First-principles data

1. InGaB2N4 in P3m1: MACE-MPA-0 (machine-learned potential) stiffness matrix element C44 39.53 GPa, polycrystalline Poisson's ratio ν (Hill average) 0.358, Vickers hardness (empirical model) 10.37 GPa, longitudinal sound velocity v_l (polycrystalline) 7.308 km s⁻¹, aggregate shear-wave velocity V_S 3.441 km s⁻¹, Θ_D (elastic) 546.6 K
2. Nb2Co7 in C2/m, under 5 GPa pressure: DFT (PBEsol) mean atomic volume 11.4 A^3/atom
3. Ag8Ge in I4/mmm, fixed Pd8Ge cell: DFT (PBEsol) N(E) within ~0.2 eV of E_F 0.238 states/eV per atom, Hill shear modulus 52.91 GPa, VRH Young's modulus 147.8 GPa, stiffness matrix element C11 350.3 GPa, stiffness matrix element C12 150.1 GPa, stiffness matrix element C13 218.7 GPa
4. Ga4Al3P6As in R3m, (10-10) biaxial strain, ε_∥ = +1%, ε_⊥ = 0: r2SCAN meta-GGA orientationally averaged effective hole mass (harmonic average) 0.343 m_0, ΔE vs. the undeformed cell 2.575 meV atom⁻¹, mean biaxial stress (tension positive) 2.051 GPa
5. NaInSnF6 in P312: HSE06 hybrid DFT (remark: doubtful: it includes the strain energy of another functional's geometry) ΔE_f -2.52 eV per atom
6. Re2SiGe in P21: DFT (PBEsol) (remark: without LO-TO splitting) highest Γ-point phonon frequency 433 cm^-1
7. Sr6TeS4Se in C2/m: r2SCAN meta-GGA mean atomic volume 29.8 A^3/atom
8. defect chalcopyrite HgGa2Se4 in I-4, uniaxial strain ∥ [001]: +1%: DFT-LDA effective mass of electrons 0.10 m_0
9. HfGeO4 in C2/m, fixed TiGeO4 cell: r2SCAN meta-GGA median energy of optical transitions 11.03 eV
10. MgCd3SSe3 in P3m1, (0001) biaxial strain, ε_∥ = -4.5%, ε_⊥ = 0: HSE06 hybrid DFT calculated E_gap 2.09 eV
11. Sc2O3 in Pbcn: GW (G0W0 from r2SCAN) calculated E_gap 5.90 eV; vs experimental value: Sc2O3 (Ia-3): band gap 5.7 eV
12. Sn4CdSe2Te3 in R3m: GAM (remark: doubtful: it relaxed to a cell whose proportions differ from the given one's by over 8%) mean atomic volume 37.2 A^3/atom
13. ScAl6BAs8 in P3m1: SevenNet-l3i5 (machine-learned potential) Hill shear modulus 23.12 GPa, VRH Young's modulus 62.15 GPa, stiffness matrix element C11 95.93 GPa, stiffness matrix element C12 52.57 GPa, stiffness matrix element C13 42.72 GPa, stiffness matrix element C33 134.5 GPa
14. Ir3RuO8 in Immm, uniaxial strain ∥ [100]: +3%: LAK N(E) within ~0.4 eV of E_F 0.464 states/eV per atom
15. Hf4Fe3Rh in P4/mmm: DFT (PBEsol) Θ_D (elastic) 303.9 K
16. Y3Tl in Pm-3m, -0.75% (111) biaxial strain: DFT (PBEsol) (remark: without LO-TO splitting) highest Γ-point phonon frequency 177 cm^-1
17. HfNbZrS6 in R3: r2SCAN+rVV10 lowest optical-branch frequency at the BZ center (negative for an imaginary mode) 69.61 cm^-1
18. SeO2 in P4_2/mbc, -3.6% [100] uniaxial strain, lateral dimensions fixed: r2SCAN+D3(BJ) median energy of optical transitions 7.227 eV, ΔE vs. the undeformed cell 3.260 meV atom⁻¹, σ (uniaxial, tension positive) -1.557 GPa
19. SrVB4 in P6/mmm: MACE-MPA-0 (machine-learned potential) mean atomic volume 10.2 A^3/atom
20. CaLaMn4Ge4 in P4/mmm: r2SCAN meta-GGA (remark: doubtful) Hill shear modulus 52.21 GPa, VRH Young's modulus 126.4 GPa, stiffness matrix element C11 136.8 GPa, stiffness matrix element C12 30.23 GPa, stiffness matrix element C13 46.18 GPa, stiffness matrix element C33 138.2 GPa
21. CuInSiTe4 in I-4: rSCAN calculated lowest direct bandgap 1.401 eV
22. Ba3SiAlSn2 in Imm2: r2SCAN+D3(BJ)-ATM+SOC mean atomic volume 34.1 A^3/atom
23. Mo2VReS8 in Imm2, -2.4% (010) biaxial strain: optB88-vdW effective mass of electrons 0.65 m_0
24. CuV3O8 in C2/m, +0.5% (010) biaxial strain: DFT (PBEsol) N(E) within ~0.4 eV of E_F 0.355 states/eV per atom, maximum site-projected spin moment 0.166 μB, mean biaxial stress (tension positive) 0.377 GPa